- D024 TiPt3, point defect Mg_Ti (site 2 of 2), 1-in-12 replacement: PBEsol DOS within ~0.4 eV of E_F 0.481 states/eV per atom
- Hg3ZrSe2Br6 (P2_1/c, monoclinic), point defect Al_Hg (site 1 of 2), 8.33% Al-doped: r²SCAN (remark: doubtful: the cells may differ in a second way, such as a distortion that only some of them made, so their differences needn't come from the stated change) avg. dopant–NN distance (2 neighbors) 2.362 Å
- VTaGe (P-62m, hexagonal): rSCAN net magnetic moment μ 0.42 Bohr magnetons per atom
- NbWMo3 (I4mm): HSE06 (remark: doubtful: it includes the strain energy of another functional's geometry) enthalpy of formation -0.07 eV/atom
- La2RuZn3 (R-3m, rhombohedral), point defect Zn_La^×, periodic cell with 24 atoms: HSE06 DOS within ~0.4 eV of E_F 0.476 states/eV per atom
- YCuS2 (P2_12_12_1, orthorhombic): HISS calculated bandgap 2.52 eV
- Sc4Pd2AgIn (R-3m): r²SCAN+rVV10 (remark: doubtful: it includes the strain energy of another functional's geometry) enthalpy of formation -0.65 eV/atom
- SnPtSe4 (C2/m, monoclinic), nanosheet, 1L nanosheet: r²SCAN+rVV10 conduction-band effective mass 0.44 mₑ
- NaAgBi2W4O16 (Cm, monoclinic): r²SCAN (remark: doubtful) conduction-band effective mass 1.49 mₑ
- Ti2V2N (P4/mmm, tetragonal): PBEsol+DMFT maximum long-time d-shell magnetic moment in the paramagnetic phase 0.618 μB, maximum instantaneous local moment of a d shell 2.124 μB, quasiparticle mass enhancement 1.427
- LaNiSiN (P4/nmm, tetragonal), (100) facet, slab thickness = 3.8 Å: r²SCAN+rVV10 E_surf 1.61 J/m²
- Pt3TeS4Se, point defect P_S (site 1 of 2) in a sheet, 1-in-16 replacement: LDA (remark: doubtful: it includes the strain energy of another functional's geometry) energy of substitution 1.19 eV